crystal & system & method & remark & result \\
\hline
bare (111)-oriented aluminum surface & Ga atom (in C2H6Ga; bonded to 2 C, and to 3 Al of the surface) of the adsorbed product of the step GaMe3 → GaMe2* + Me*, coverage 0.91 per nm² & RPBE ΔSCF on r2SCAN+rVV10 geometries & its lab check passed, but had no case like this; its calibration, in a metal, may not carry over; the product may have lower forms & binding energy of the Ga 2p3/2 photoemission line (zero at the Fermi level, calibrated using one measured line) 1116.25 eV \\
initially bare Si(100), with buckled dimers (p(2×2)), then modified (added HCl: 1.7 per nm²) & recoil ejection of H from the surface, kick along the outward normal to the H atom, which has 1 H-Si bond to the surface and lies 0.51 Å below the highest atom, 1.18 nm² cell at 0 K & r²SCAN & - & length of the H-Si bond anchoring it to the surface prior to recoil 1.49 Å; net atomic charge from Bader analysis of the H atom about to be kicked -0.60 e \\